La₃CaO₄Se₃ [Amm2] was studied in r2SCAN, where its average net Bader charge per Ca atom equals 1.57 e, its average net Bader charge per La atom equals 2.04 e, its average net Bader charge per O atom equals -1.37 e and its average net Bader charge per Se atom equals -0.74 e.